Q: What does RPBE give for F at the Ir(111)/Ti(0001) coincidence interface (solute coverage 1 atom per 1.02 nm², 16:13 coincidence cell, 13.9° rotation, Ti strained 2.7% and 2.7%) (remark: not checked against measurements; an idealized interface, with no sites tried inside the Ti; the interface's composition is only metastable; a lower structure may exist; a lower, rearranged form isn't counted)?
A: The E_seg at the most favorable segregation site, relative to a substitutional site in bulk Ir (negative if bound) is -5.15 eV.

Task: estimate the r2SCAN+rVV10 result for the reaction [C4H10O3P]H* + MoO2Cl2 → [C4H10O3P]MoOCl2(OH)* at a full inhibitor layer of butylphosphonic acid (bound by BuPO3H2 → PC4H10O3* + ½ H2; 5.7 per nm²) on bare Ru(0001) (1.57 nm² cell) (remark: not checked against measurements; an inhibitor lifts off the surface, over an unknown barrier; an unconfirmed saddle; its electronic state is in doubt; the reference layer relaxed to a lower form).
Answer: transition-state energy referenced to the reactants at infinite separation 0.49 eV

Task: estimate the scalar-relativistic ωB97M-V result for an isolated pair of neutral Ni and Sn atoms (lowest electronic state found, relative to the separate atoms) (remark: not checked against measurements).
Answer: interaction potential at an internuclear distance of 0.3 Å 8729.9 eV, interaction potential at an internuclear distance of 0.35 Å 5874.7 eV, interaction potential at an internuclear distance of 0.4 Å 4096.6 eV, interaction potential at an internuclear distance of 0.45 Å 2954.7 eV, interaction potential at an internuclear distance of 0.5 Å 2117.4 eV and interaction potential at an internuclear distance of 0.6 Å 1121.4 eV

Task: estimate the transition-state theory on rev-vdW-DF2//r2SCAN+rVV10 result for MoO2Cl2 adsorbed on a full inhibitor layer of 3-hexyne (bound by hexyne → C6H9* + ½ H2; 3.3 per nm²) on bare (110) face of molybdenum (1.54 nm² surface unit cell, gas-phase pressure of 10 Pa) (remark: not checked against measurements; the adsorbed precursor is ionized, so this holds only at about one per cell; with estimated vibrations).
Answer: log10 θ_eq of the intact molecule at 400 °C, neglecting reactions -9.2

Task: estimate the optB88-vdW//r2SCAN+rVV10 result for the reaction MoO2Cl2 → MoO2Cl* + Cl* at a full inhibitor layer of acetylacetone (enol) (bound by Hacac + OH* → C5H7O2* + H2O; 3.3 per nm²), less one molecule per cell, on non-crystalline HfO2 with 6.7 surface OH groups per square nanometer (simulation cell cross-section 1.19 nm²) (remark: not checked against measurements; one patch of a glass that a learned potential made).
Answer: ΔE, separated reactants → adsorbed products -1.19 eV

Task: estimate the transition-state theory on r2SCAN+rVV10 result for the reaction PH2(tBu) → PH2* + tBu* (PH2(tBu) = (tert-butyl)phosphine) on bare Si0.5Ge0.5(100), with buckled dimers (p(2×2)) (1.22 nm² cell, gas at 10 Pa) (remark: this method missed its lab check on sticking probabilities; a by-product's leaving isn't counted; a lower path may exist; one random arrangement of the alloy; with estimated vibrations).
Answer: log10 of the net turnover frequency in s⁻¹ at 150 °C, neglecting competing reactions -18.3, log10 of the net turnover frequency in s⁻¹ at 250 °C, neglecting competing reactions -12.4, log10 of the net turnover frequency in s⁻¹ at 350 °C, neglecting competing reactions -8.5 and log10 of the net turnover frequency in s⁻¹ at 450 °C, neglecting competing reactions -6.7

Task: estimate the HSE06 ΔSCF on r2SCAN+rVV10 geometries result for a Br atom (bonded to B; one of 3 alike) of gaseous boron tribromide (BBr3) (isolated molecule).
Answer: Br 3d5/2 XPS binding energy on the vacuum scale with single-line experimental calibration 76.73 eV and ΔBE(Br 3d5/2) vs. Br bonded to H in HBr(g) -0.63 eV

Q: What does rev-vdW-DF2 give for subsurface interstitial O under the Al/Rh-terminated RhAl(110) surface (the most weakly bound atom of an adsorbed layer of 10.6 O atoms/nm² (8 per cell), with the others left on the surface, most stable site 2.15 to 4.3 Å deep) (remark: the layer reconstructs the surface, and other reconstructions may be lower; a whole plane shifted sideways, so it may depend on the slab's size)?
A: The largest shift in a host atom's position caused by all oxygen atoms in the cell is 1.57 Å and the host deformation energy E_def (per cell, all O atoms combined) is 8.02 eV.

Q: What does PBEsol ΔSCF on r2SCAN+rVV10 geometries give for an O atom (bonded to C; one of 3 alike) of intact adsorbed Mo(CO)6 on clean RuAl(110) (θ = 1.00 nm⁻²) (remark: its lab check passed, but had no case like this; at best metastable, as a reacted form is lower; a charge-transfer final state, so the main line may lie higher)?
A: The BE(O 1s) relative to the Fermi edge with single-line experimental calibration is 532.55 eV.

Task: estimate the r2SCAN+rVV10 result for a substitutional N impurity at the As site (NAs) in In3AlAs4 in P-43m (alloy with ordered site occupancies).
Answer: Bader charge on N for defect charge state q = 0 -1.74 e

Task: estimate the DFT-r2SCAN result for an In atom (neighbours O at 2.13, 2.13, 2.15, 2.17 and 2.18 Å; nearest metal Zn at 2.97 Å; 5.35 Å from the defect) at an O vacancy (charge +1; the missing O was bonded to 4 Zn; nearest metals Zn at 1.9 Å, Zn at 1.9 Å, Zn at 2.0 Å, Zn at 2.1 Å and Zn at 3.5 Å) in amorphous ternary oxide containing indium and zinc in a mole ratio of 1 to 5 (remark: not checked against measurements; a learned potential made the glass; it may ionize in a larger cell; this method's Ga and In couplings were 30 to 70% too small in two measured radicals; the isotropic part lacks core polarization; this form is never the stable one in HSE06).
Answer: isotropic hyperfine interaction with the indium-115 nucleus 54.3 MHz, smallest-magnitude principal value of the ¹¹⁵In hyperfine tensor 53.5 MHz, ¹¹⁵In hyperfine interaction along the principal axis of second-strongest coupling 53.6 MHz and principal value of A(¹¹⁵In) with the largest magnitude 55.8 MHz

Task: estimate the scalar-relativistic LDA result for a neutral Li atom interacting with a neutral Mn atom in vacuum (energies in the center-of-mass system, collision at zero impact parameter, lowest state found) (remark: not checked against measurements).
Answer: minimum approach distance at an energy of 1000 eV 0.258 Å and minimum approach distance at an energy of 3000 eV 0.1467 Å